First-principles data

DD-RSH-CAM predicts that interstitial B (B_i) in YAG (Al5O12Y3) (remark: a lower state may be missing; a charge may not be stable; this method missed its lab check on levels) has a 300 K emission peak width (FWHM) for capture of a VBM hole by the 0 charge state of 0.85 eV. HSE06 predicts that substitutional Cr on the Te site (CrTe) in alpha-O2Te (P4_12_12, no. 92) (remark: this method missed its lab check on levels) has a 300 K emission peak width (FWHM) for capture of a VBM hole by the -2 charge state of 0.73 eV. DD-RSH-CAM predicts that Mg on B's site in Al7BN8 (Cm) (an ordered alloy) (remark: this method missed its lab check on levels) has an emission FWHM at room temperature for electron capture in charge state 0 of 0.66 eV. DD-RSH-CAM gives interstitial H in ferroelectric LiNbO3 (R3c) (remark: a lower state may be missing; not checked against measurements) a 300 K emission peak width (FWHM) for capture of a VBM hole by the 0 charge state of 0.76 eV. HSE06 gives vanadium (V, which isn't a vacancy) on Ge's site in cristobalite-like GeSe2 (I-42d) (remark: this method missed its lab check on levels) an emission FWHM at room temperature for electron capture in charge state 0 of 0.33 eV. DD-RSH-CAM predicts that substitutional Nb on the Hf site (NbHf) in hafnium oxide (HfO2) (Pca2_1, no. 29) (remark: this method missed its lab check on levels) has a 300 K emission peak width (FWHM) for capture of a VBM hole by the 0 charge state of 0.70 eV. HSE06 predicts that substitutional Mo on the B site (MoB) in cubic BN has a 300 K emission peak width (FWHM) for capture of a VBM hole by the 0 charge state of 0.55 eV. HSE06 predicts that substitutional Ca on the Si site (CaSi) in 3C-CSi (F-43m, no. 216) has a 300 K emission peak width (FWHM) for capture of a VBM hole by the -1 charge state of 0.41 eV. HSE06 predicts that substitutional Be on the Al site (BeAl) in wurtzite AlN (P6_3mc, no. 186) (remark: not checked against measurements) has an emission FWHM at room temperature for electron capture in charge state 0 of 0.70 eV. DD-RSH-CAM predicts that substitutional Cr on the Ga site (CrGa) in CuAu-ordered AlAs2Ga (ordered alloy) (remark: may be too deep; this method missed its lab check on levels) has an emission FWHM at room temperature for electron capture in charge state 0 of 0.23 eV. DD-RSH-CAM gives substitutional Co on the B site (CoB) in cubic AsB (F-43m, no. 216) (remark: this method missed its lab check on levels) an emission FWHM at room temperature for electron capture in charge state 0 of 0.23 eV. DD-RSH-CAM gives interstitial Ti in alpha-AlF3 (R-3c) (remark: a lower state may be missing; this method missed its lab check on levels) an emission FWHM at room temperature for electron capture in charge state +3 of 0.92 eV. DD-RSH-CAM gives substitutional Co on the Al site (CoAl) in scandium aluminum nitride (ScAl7N8) (Cm, no. 8) (chemically ordered alloy, 2a site, 4 N neighbors, mean bond length 1.91 Å) (remark: this method missed its lab check on levels) an emission FWHM at room temperature for electron capture in charge state 0 of 0.63 eV. HSE06 predicts that interstitial Cr (Cr_i) in magnesium oxide (MgO) (Fm-3m, no. 225) (remark: a lower state may be missing; the guest may have taken a host atom's site; this method missed its lab check on levels) has an emission FWHM at room temperature for electron capture in charge state +3 of 0.93 eV. HSE06 gives interstitial Cl (Cl_i) in indium aluminum nitride (InAl7N8) (Cm, no. 8) (ordered alloy) (remark: a lower state may be missing; not converged with the cell's size; a charge may not be stable; this method missed its lab check on levels) a 300 K emission peak width (FWHM) for capture of a VBM hole by the -1 charge state of 0.63 eV. DD-RSH-CAM predicts that substitutional Pd on the Al site (PdAl) in B3 AlAs has an emission FWHM at room temperature for electron capture in charge state 0 of 0.24 eV. DD-RSH-CAM predicts that Zn on Al's site in YAl3N4 (Cm) (an ordered alloy, on the 2a site with 4 N neighbours at a mean 1.96 Å) (remark: this method missed its lab check on levels) has an emission FWHM at room temperature for electron capture in charge state 0 of 0.56 eV. DD-RSH-CAM predicts that substitutional Ta on the Hf site (TaHf) in CdI2-type HfS2 (remark: a charge may not be stable; this method missed its lab check on levels) has a 300 K emission peak width (FWHM) for capture of a VBM hole by the 0 charge state of 0.33 eV. HSE06 gives interstitial Ni (Ni_i) in cubic AlSb (remark: a lower state may be missing; this method missed its lab check on levels) an emission FWHM at room temperature for electron capture in charge state +1 of 0.26 eV. HSE06 gives substitutional Ir on the Zr site (IrZr) in baddeleyite (O2Zr) an emission FWHM at room temperature for electron capture in charge state 0 of 0.61 eV. HSE06 gives substitutional Sc on the Si site (ScSi) in low quartz (O2Si) (remark: not checked against measurements) an emission FWHM at room temperature for electron capture in charge state 0 of 0.85 eV. DD-RSH-CAM gives interstitial Mo (Mo_i) in 3R-InSe (remark: a lower state may be missing; this method missed its lab check on levels) a 300 K emission peak width (FWHM) for capture of a VBM hole by the +1 charge state of 0.25 eV. DD-RSH-CAM predicts that interstitial N (N_i) in molybdenite (MoS2) (P6_3/mmc, no. 194) (remark: a lower state may be missing; this method missed its lab check on levels) has an emission FWHM at room temperature for electron capture in charge state 0 of 0.20 eV. DD-RSH-CAM predicts that interstitial Ti (Ti_i) in B-O5Ta2 (remark: a lower state may be missing; this method missed its lab check on levels) has a 300 K emission peak width (FWHM) for capture of a VBM hole by the +3 charge state of 0.77 eV. DD-RSH-CAM predicts that Mg on Ce's site in ceria (CeO2) (Fm-3m) has an emission FWHM at room temperature for electron capture in charge state +1 of 0.90 eV. DD-RSH-CAM gives substitutional Ir on the Ge site (IrGe) in GeSi3 (P-4m2, no. 115) (ordered alloy) (remark: this method missed its lab check on levels) an emission FWHM at room temperature for electron capture in charge state +1 of 0.19 eV. DD-RSH-CAM predicts that Fe on In's site in In3AlAs4 (P-43m) (an ordered alloy) (remark: this method missed its lab check on levels) has an emission FWHM at room temperature for electron capture in charge state 0 of 0.22 eV. DD-RSH-CAM gives interstitial Si (Si_i) in zeta-Nb2O5 (remark: a lower state may be missing; a less sure level; this method missed its lab check on levels) a 300 K emission peak width (FWHM) for capture of a VBM hole by the +3 charge state of 0.76 eV. HSE06 gives substitutional Ag on the Al site (AgAl) in indium aluminum phosphide (InAl3P4) (P-43m, no. 215) (ordered alloy) an emission FWHM at room temperature for electron capture in charge state -1 of 0.24 eV. DD-RSH-CAM predicts that substitutional Cl on the O site (ClO) in anatase O2Ti (I4_1/amd, no. 141) (remark: this method missed its lab check on levels) has a 300 K emission peak width (FWHM) for capture of a VBM hole by the 0 charge state of 0.71 eV. HSE06 predicts that substitutional Cu on the Zn site (CuZn) in wurtzite OZn (remark: this method missed its lab check on levels) has an emission FWHM at room temperature for electron capture in charge state +1 of 0.56 eV. DD-RSH-CAM predicts that interstitial H (H_i) in cubic diamond (C) (remark: not checked against measurements) has an emission FWHM at room temperature for electron capture in charge state +1 of 0.88 eV.